Simulation summary

Task: estimate the r2SCAN meta-GGA result for a niobium atom occupying a zirconium lattice site neighboring a carbon atom occupying an oxygen lattice site in baddeleyite (ZrO₂) (charge +3, at a 3-fold site of O, C1 symmetry, local vibrational mode: the only one).
Answer: share of the mode's kinetic energy (on the defect's C) 0.76, share of the mode's kinetic energy (on an O 1.48 Å from the defect's C) 0.11, share of the mode's kinetic energy (on an O 1.50 Å from the defect's C) 0.07 and share of the mode's kinetic energy (on a Nb 2.03 Å from the defect's C) 0.02

Q: What does PBEsol on rescaled r2SCAN geometries give for one Ar atom captured by the Si monovacancy in Co1 Si2 (Fm3̄m) (argon with 4 Co and 6 Si in its coordination shell) (remark: not checked against measurements)?
A: The binding energy of interstitial Ar to the vacancy (positive if they attract, without zero-point energy) is 2.38 eV and the binding energy of interstitial Ar to the vacancy (positive if they attract, with zero-point energy from r2SCAN) is 2.38 eV.

Task: estimate the HSE06 on r2SCAN geometries result for an O atom (bonded to 1 Ga and 3 Zn; 3.76 Å from the defect) at interstitial H (charge -1; as a hydroxyl; nearest metals Zn at 2.4 Å, Zn at 2.4 Å, Zn at 2.5 Å, Ga at 2.6 Å and Zn at 2.8 Å) in amorphous Ga-Zn mixed oxide with a molar Ga-to-Zn ratio of 1:5 (remark: such values missed their lab check; a learned potential made the glass; metals trap two of the electrons, and in HSE06 such forms are almost never as stable as charge +1; the sign means little, as η is near 1).
Answer: quadrupole coupling C_Q of ¹⁷O -3.18 MHz

Q: What does DFT (PBEsol) give for a perfect crystal of hcp Ru (loaded normal to the (112̄2) plane at 0 K, laterally constrained and unsheared, in its minimal cell (no slip allowed)) (remark: not checked against measurements)?
A: The ideal tensile strength (the highest normal stress) is 50.8 GPa.

Q: What does G0W0@ωB97X-D3(BJ)//ωB97X-D3(BJ) give for gaseous Ga(OMe)2 (name: dimethoxogallium) (remark: not checked against measurements)?
A: The binding energy of occupied level 7 (counted from the highest, with levels of like energy grouped) is 12.1 eV, the binding energy of occupied level 8 (counted from the highest, with levels of like energy grouped) is 14.3 eV, the binding energy of occupied level 9 (counted from the highest, with levels of like energy grouped) is 15.1 eV, the binding energy of occupied level 10 (counted from the highest, with levels of like energy grouped) is 15.4 eV, the binding energy of occupied level 11 (counted from the highest, with levels of like energy grouped) is 15.5 eV and the binding energy of occupied level 12 (counted from the highest, with levels of like energy grouped) is 15.7 eV.

Q: What does LAK with a full core hole on r2SCAN geometries give for an O atom (neighbours Ga at 1.82 Å (which has 4 O), Ga at 1.94 Å (3 O), Ga at 1.96 Å (5 O); 2.8 Å from the defect) at an O vacancy (charge 0; the missing O was bonded to 3 Ga; nearest metals Ga at 1.5 Å, Ga at 1.7 Å, Ga at 2.7 Å, Zn at 3.1 Å and Zn at 3.2 Å) in amorphous Ga-Zn mixed oxide with a molar Ga-to-Zn ratio of 1:1 (remark: such values missed their lab check; a learned potential made the glass)?
A: The shift of the onset of the O K-edge absorption (relative to the same atom without the defect) is -0.59 eV and the shift of the centroid of the O K-edge absorption (relative to the same atom without the defect) is -0.08 eV.

Q: What does r2SCAN on r2SCAN+rVV10 geometries give for the adsorbed product of the step N2H4 → NHNH2* + H* (N2H4 dissociates at a bond to H) on bare AlN(10-10) (coverage 1.08 per nm²) (remark: the product may have lower forms)?
A: The shift of the vacuum level by the adsorbate (relative to the adsorbate-free surface) is -0.66 eV.

Task: estimate the transition-state theory with Eckart tunneling on PBE0-D3(BJ)//ωB97X-D3(BJ) result for the gas-phase protolytic release of MeCpH from (MeCp)Rh(chd) by CH₃SH, leaving Rh(CH₃S)(chd) (MeCpH: 1-methylcyclopentadiene, chd: 1,3-cyclohexadiene) (remark: the same calculation in ωB97M-V missed its lab check on rates; part of the path wasn't followed, so the barrier may be higher).
Answer: log10 of the rate constant in cm³ molecule⁻¹ s⁻¹ (100 °C, high-pressure limit) -25.2, log10 of the rate constant in cm³ molecule⁻¹ s⁻¹ (200 °C, high-pressure limit) -22.5, log10 of the rate constant in cm³ molecule⁻¹ s⁻¹ (300 °C, high-pressure limit) -21.1 and log10 of the rate constant in cm³ molecule⁻¹ s⁻¹ (400 °C, high-pressure limit) -20.1

Task: estimate the r2SCAN meta-GGA result for hydrogen at an interstitial site neighboring a lithium atom occupying a zinc lattice site in Se1 Zn1 (charge 0, atom: Se with 1 Li at 2.39 Å and 3 Zn at 2.41 to 2.43 Å, 2.4 Å from the defect).
Answer: Bader charge of Se (ground state) -0.93 e and change in the Bader charge of Se (from the perfect crystal) -0.13 e

Task: estimate the r2SCAN with a full core hole result for an O atom (neighbours Ga at 1.81 Å (which has 4 O), Ga at 1.83 Å (4 O), Zn at 2.08 Å (5 O); 2.68 Å from the defect) at an O vacancy (charge 0; the missing O was bonded to 3 Ga; nearest metals Ga at 1.6 Å, Ga at 1.7 Å, Ga at 2.3 Å, Ga at 3.2 Å and Ga at 3.3 Å) in amorphous Ga-Zn oxide (Ga:Zn = 5:1) (1 eV broadening, energy scale calibrated to ZnO's measured peak) (remark: not checked against measurements; a learned potential made the glass; includes a lasting rearrangement of the glass).
Answer: peak cross-section of the O K-edge absorption (1st of 4 peaks) 0.89 Mb, peak cross-section of the O K-edge absorption (2nd of 4 peaks) 0.71 Mb, peak cross-section of the O K-edge absorption (3rd of 4 peaks) 0.60 Mb and peak cross-section of the O K-edge absorption (4th of 4 peaks) 0.49 Mb

Q: What does HSE06 hybrid DFT give for the bismuth–vacancy pair in Ge (at the measured lattice, charge -2, spin 1/2, about Cs symmetry, nucleus: Ge with 4 Ge at 2.46 to 2.52 Å, 2.52 Å from the atom with the most spin, mean of 2 alike) (remark: probably depends on the cell's size; sensitive to the k-mesh; the isotropic part lacks core polarization)?
A: The isotropic ⁷³Ge hyperfine coupling a is -17.0 MHz and the axial ⁷³Ge hyperfine coupling b (A∥ = a + 2b) is -3.07 MHz.

Task: estimate the ωB97X-D3(BJ) result for the gas-phase protolysis Pt(CH3)2CpF + HF → Pt(CH3)CpF2 + CH4.
Answer: reaction entropy at 298 K and 1 bar -2.8 J/(mol K) and zero-point contribution to the reaction enthalpy 1.9 kJ/mol

Task: estimate the HSE06 on r2SCAN geometries result for V interstitial at the interstitial-type Frank partial dislocation in Si (Fd3̄m) (Burgers vector 1/3⟨111⟩, line along ⟨110⟩, fault plane (111), core structure: 5/7 ring, with every atom fourfold, one defect per 15.4 Å of line) (remark: the same calculation in r2SCAN missed its lab check).
Answer: binding energy to the dislocation (positive if they attract, Fermi level at mid-gap, charge 0 at the core and +1 in the bulk) 0.49 eV, binding energy to the dislocation (positive if they attract, charge +2) 0.29 eV, binding energy to the dislocation (positive if they attract, charge +1) 0.35 eV and binding energy to the dislocation (positive if they attract, charge 0) 0.91 eV

Task: estimate the r2SCAN with half a core hole result for an O atom (neighbours Ga at 1.86 Å (which has 4 O), Ga at 1.88 Å (4 O), In at 2.08 Å (5 O); 1.87 Å from the defect) at an O vacancy (charge +2; the missing O was bonded to 3 In and 1 Ga; nearest metals Ga at 2.1 Å, In at 2.4 Å, In at 2.6 Å, Ga at 3.2 Å and In at 3.3 Å) in amorphous In-Ga oxide (In:Ga = 2:1) (1 eV broadening, energy scale calibrated to ZnO's measured peak) (remark: not checked against measurements; a learned potential made the glass).
Answer: peak cross-section of the O K-edge absorption (1st of 2 peaks) 1.25 Mb and peak cross-section of the O K-edge absorption (2nd of 2 peaks) 0.53 Mb

Q: What does optB88-vdW//rev-vdW-DF2 give for the reaction MoO2Cl2* → MoO2Cl* + Cl* on Mo(110) precovered with 3.6 CH3 per nm² (1.12 nm² cell) (remark: the same calculation in rev-vdW-DF2 missed its lab check on clean surfaces' barriers)?
A: The activation barrier from the adsorbed reactant is 0.47 eV.

Task: estimate the HSE06 ΔSCF on r2SCAN geometries result for an O atom (neighbours In at 2.23 Å (which has 6 O), In at 2.23 Å (6 O), In at 2.23 Å (6 O)) in amorphous In-Ga-Zn oxide (In:Ga:Zn = 4:1:1) (defect-free, quenched sample 7) (remark: not checked against measurements; a learned potential made the glass).
Answer: core-level O 1s binding-energy shift (relative to its element's mean in the defect-free film) -0.84 eV

Task: estimate the HSE06+D3(BJ)//r2SCAN+rVV10 result for a single Pd adatom on monolayer MoTe₂ (without surface reaction) (remark: the same calculation in r2SCAN+rVV10 missed its lab check).
Answer: binding energy against the free atom (positive if bound) 2.64 eV

Task: estimate the r2SCAN meta-GGA result for an O atom (bonded to 4 Ga; 3.28 Å from the defect) at interstitial H (charge -1; as H on metal; nearest metals Ga at 1.9 Å, In at 1.9 Å, Ga at 3.0 Å, Ga at 3.2 Å and Ga at 3.5 Å) in amorphous In-Ga mixed oxide with a molar In-to-Ga ratio of 1:5 (remark: not checked against measurements; a learned potential made the glass; usually not the lowest form at this charge; without the cell's charged background, about 0.2 eV higher per unit of positive charge; with the core hole its sign may differ).
Answer: initial-state O 1s binding-energy shift (relative to its element's mean in the defect-free film) -0.12 eV and initial-state O 1s binding-energy shift (relative to the same atom without the defect) 0.10 eV

Task: estimate the HSE06 (relaxed in HSE06) result for the F_O defect in a-In-Ga-Zn-O with a cation ratio of In:Ga:Zn = 1:4:1 (O site, d(Ga–O) = 1.82, 1.83 Å and d(Zn–O) = 2.02 Å in the defect-free cell) (remark: a learned potential made the glass; not checked against measurements; one site in one model; it settled at another place or with other bonds; includes a lasting rearrangement of the glass).
Answer: Fermi level, counted upwards from the conduction band minimum, at which the ion takes two electrons and parts into a neutral O vacancy and a distant ion (charge +1) 0.22 eV

Task: estimate the HSE06 hybrid DFT result for Mg on Si's site in 3C-SiC (F-43m) (3C polytype, charge 0, spin 1, about C3v symmetry, nucleus: Si with 4 C at 1.84 to 1.89 Å, 1.84 Å from the atom with the most spin, mean of 3 alike) (remark: the isotropic part lacks core polarization).
Answer: principal ²⁹Si hyperfine value (smallest in size) 11.5 MHz, principal ²⁹Si hyperfine value (middle in size) 11.6 MHz and principal ²⁹Si hyperfine value (largest in size) 12.1 MHz

Q: What does harmonic transition-state theory on RPBE//rev-vdW-DF2 give for the reaction Ru(chd)(CO)3* → Ru(cyclo[CH2CHCHCHCHCH])(CO)3* + H* on Al/Ru-terminated RuAl(110) (chd: 1,3-cyclohexadiene) (remark: a ligand is bound by another atom than usual; the barrier may be far too high, as the path may not begin at the reactant's lowest pose)?
A: The log10 of the backward rate constant in s⁻¹ (300 °C, per site at unit coverages) is 1.2.

Q: What does PBE0-D3(BJ)//ωB97X-D3(BJ) give for the gas-phase conversion of TaHI₄ to TaH₂I₃ via protonolysis by H₂ with release of HI (remark: the same calculation in ωB97M-V missed its lab check on activation energies; the saddle lies below the separated products)?
A: The activation enthalpy at 298 K (from separated reactants, singlet path) is 120.7 kJ/mol.

Q: What does DFT-LDA give for t-phase ZrO₂ (space group P42/nmc) with 6.25 cation% Mg and 6.25 cation% Mo (fully relaxed, single Zr₂₈Mg₂Mo₂O₆₄ SQS) (remark: the same calculation in r2SCAN+rVV10 missed its lab check; the tetragonal cell is distorted, and is tetragonal only on average; the cell is held, and may deform if free)?
A: The mean static permittivity (at fixed strain) is 39.5, the lowest principal static permittivity (at fixed strain) is 23.1, the middle principal static permittivity (at fixed strain) is 41.6 and the highest principal static permittivity (at fixed strain) is 53.6.

Q: What does HSE06 on r2SCAN geometries give for an O atom (bonded to 3 Ga; 3.72 Å from the defect) at an O vacancy holding one H (charge +1; as H on metal; the missing O was bonded to 1 In and 2 Ga; nearest metals Ga at 1.9 Å, In at 2.2 Å, Ga at 2.3 Å, Ga at 3.1 Å and Ga at 3.7 Å) in amorphous In-Ga mixed oxide with a molar In-to-Ga ratio of 1:2 (remark: such values missed their lab check; a learned potential made the glass)?
A: The quadrupole coupling C_Q of ¹⁷O is 6.90 MHz.

Q: What does HSE06 on r2SCAN geometries give for a Ga atom (bonded to 4 O; 2.49 Å from the defect) at an O vacancy (charge +2; the missing O was bonded to 3 Ga; nearest metals Ga at 1.8 Å, Ga at 2.5 Å, Ga at 2.5 Å, Ga at 2.5 Å and Ga at 3.1 Å) in Ga₂O₃ in the amorphous state (remark: such values missed their lab check; a learned potential made the glass; includes a lasting rearrangement of the glass)?
A: The quadrupole coupling C_Q of ⁷¹Ga is -14.0 MHz.

Task: estimate the ωB97M-V//r2SCAN+rVV10 result for the reaction Ba(NH3)* + 2 F* → Ba vacancy + BaF2(NH3)(g) at a top Ba atom (originally bonded to 7 F) on (111) BaF₂ surface (lateral cell area of 1.48 nm²) (remark: not checked against measurements).
Answer: desorption energy of the etch product 5.95 eV

Task: estimate the rev-vdW-DF2 result for the reaction Rh(acac)(CO)2* → Rh(CO)2* + acac* on Rh(211) precovered with 1.7 acac per nm² (1.78 nm² cell, acac: acetylacetonate) (remark: this method missed its lab check on clean surfaces' barriers; any barrier to entering the layer is left out).
Answer: energy of the transition state relative to the gas-phase reactant -2.58 eV

Q: What does binary-encounter-Bethe (BEB) theory on G0W0 levels//ωB97X-D3(BJ) give for gaseous NbMe5 (name: pentamethylniobium) (remark: not checked against measurements)?
A: The total electron-impact ionization cross section at 10 eV is 0.252 Å², the total electron-impact ionization cross section at 12 eV is 1.49 Å², the total electron-impact ionization cross section at 15 eV is 4.32 Å², the total electron-impact ionization cross section at 20 eV is 9.90 Å², the total electron-impact ionization cross section at 30 eV is 17.2 Å² and the total electron-impact ionization cross section at 50 eV is 22.5 Å².

Task: estimate the rev-vdW-DF2 result for an ordered monolayer of the phosphonic acid C12H27O3P (R-PO(OH)2 → RPO3H* + ½ H2, R = dodecyl) on bare Ni(111) (3.85 molecules per nm², 1 per cell) (remark: this kind of calculation missed its lab check; such tilts were far too large).
Answer: tilt of the tails from the surface normal 47 degrees

Task: estimate the r2SCAN meta-GGA result for an As vacancy near the interface of Al2O3 on cation-terminated In0.5Ga0.5As(001) (4.9 Å into the In0.5Ga0.5As from interface 1, the upper cation-terminated (001) face of In0.5Ga0.5As against Al2O3) (remark: one site in one model; one charge is only metastable; the defect moves or rebonds away from this site; includes a wider rearrangement of the stack; the same calculation in HSE06 missed its lab check).
Answer: transition level above valence band of In0.5Ga0.5As (-2/-3) 0.90 eV

Q: What does r2SCAN meta-GGA give for an O atom (bonded to 2 In and 2 Zn; 3.75 Å from the defect) at an O vacancy with one H 2.6 Å away (charge -1; as H on metal; the missing O was bonded to 3 In; the metals nearest to the vacant site are In at 1.7 Å, In at 1.8 Å, In at 2.3 Å, In at 3.1 Å and Ga at 3.4 Å) in a-In–Ga–Zn–O with cation ratio In:Ga:Zn = 2:1:1 (remark: such values missed their lab check; a learned potential made the glass; it may ionize in a larger cell; metals trap two of the electrons, and in HSE06 such forms are almost never as stable as charge +1)?
A: The quadrupole coupling C_Q of ¹⁷O is 0.94 MHz and the field-gradient asymmetry η is 0.65.

Task: estimate the r2SCAN on r2SCAN+rVV10 geometries result for a C atom (in C12H10Co2O6; bonded to O and Co; one of 4 alike) of reacted dicobalt hexacarbonyl tert-butylacetylene (rearranged) on bare (111)-oriented aluminum surface (areal coverage of 0.91 per square nanometer) (remark: other products may be lower).
Answer: Bader charge of C (ground state) 0.87 e, Bader charge of C (with the core hole, counting its charge) 0.22 e, adsorbate's gain of Bader electrons with the core hole (which overstates the charge transfer) 0.85 and range of the initial-state C 1s shifts over the like atoms (highest less lowest) 0.05 eV